Calculated properties

Crystal & Symmetry & Theory & Birefringence & Refractive index & experimental value \\
\hline
ZnSc$_{3}$Ga$_{5}$TiO$_{15}$ & C2/m & r2SCAN, of the electrons alone, at long wavelengths & 0.109 & 2.009 & - \\
CaZr$_{2}$O$_{5}$ & Cmcm & HSE06, of the electrons alone, at long wavelengths & 0.050 & 1.876 & - \\
YAlO$_{3}$ & P6$_{3}$cm & r2SCAN, of the electrons alone, at long wavelengths & 0.043 & 1.881 & YAlO3 (Pnma): size of the birefringence 0.017 (single crystal, at 589 nm), refractive index 1.95 \\
Tl$_{2}$W$_{2}$O$_{7}$ & P2$_{1}$/c & r2SCAN, of the electrons alone, at long wavelengths & 0.159 & 2.245 & - \\
calcium ferrite-type MgAl2O4 & Pnma & HSE06, of the electrons alone, at long wavelengths & 0.011 & 1.751 & MgAl2O4 (spinel): refractive index 1.712 (gemstone) \\
SrTi$_{2}$O$_{5}$ & Cmcm & r2SCAN, of the electrons alone, at long wavelengths & 0.174 & 2.054 & - \\
monoclinic double perovskite La$_{2}$MgHfO$_{6}$ & - & r2SCAN, of the electrons alone, at long wavelengths & 0.042 & 2.081 & - \\
ordered Hf$_{0.75}$Zr$_{0.25}$O$_{2}$ & P$\bar{4}$2m & r2SCAN, of the electrons alone, at long wavelengths & 0.109 & 2.196 & - \\
CaGe2O5 & Pbam & HSE06, of the electrons alone, at long wavelengths & 0.088 & 1.865 & - \\
Ba3PaTa5O18 & P321 & r2SCAN, of the electrons alone, at long wavelengths & 0.261 & 1.930 & - \\
ThHf2O6 & C2/c & HSE06, of the electrons alone, at long wavelengths & 0.069 & 1.999 & - \\
Be$_{2}$Te$_{3}$O$_{8}$ & C2/c & r2SCAN, of the electrons alone, at long wavelengths & 0.245 & 1.886 & - \\
monoclinic LaTaO4 & P21/c & r2SCAN, of the electrons alone, at long wavelengths & 0.050 & 2.173 & - \\
ZrTeO4 & P21/c & r2SCAN, of the electrons alone, at long wavelengths & 0.149 & 2.210 & - \\
orthorhombic NdGaO$_{3}$ & - & r2SCAN, of the electrons alone, at long wavelengths & 0.038 & 2.112 & - \\
Ba$_{2}$HfO$_{4}$ & I4/mmm & r2SCAN, of the electrons alone, at long wavelengths & 0.026 & 2.018 & - \\
CaMg$_{2}$Al$_{6}$O$_{12}$ & P$\bar{6}$ & HSE06, of the electrons alone, at long wavelengths & 0.011 & 1.771 & - \\
Tm$_{2}$Hf$_{2}$O$_{7}$ & P1 & HSE06, of the electrons alone, at long wavelengths & 0.038 & 1.987 & - \\
Mg$_{3}$Nb$_{2}$O$_{8}$ & C2/m & r2SCAN, of the electrons alone, at long wavelengths & 0.045 & 1.859 & - \\
Hf$_{2}$ZrO$_{6}$ & P4$_{2}$/nmc & HSE06, of the electrons alone, at long wavelengths & 0.093 & 2.134 & - \\
CdHfTa2O8 & C2/c & HSE06, of the electrons alone, at long wavelengths & 0.087 & 2.072 & - \\